Computed values

| Compound | Symmetry | Case | Method | Work function [eV] |
|---|---|---|---|---|
| SrRuSb2 | P4/nmm | (100) surface, 8.7 Å film | v2-sregTM | 3.9 |
| Mo2CoNi2Si4 | P-3m1 | (11-20) surface plane, t_film = 5.6 Å | GGA-PBEsol | 4.4 |